{"compound": "[Zr(OH)(H2O)6]³⁺ dissolved in water", "system": "pentagonal bipyramidal, singlet", "method": "B3LYP-D4/C-PCM with no outer waters", "Zr–O(hydroxide) bond distance [Å]": 1.885, "shortest Zr–Ow bond distance [Å]": 2.243, "longest Zr–O(H2O) bond [Å]": 2.271}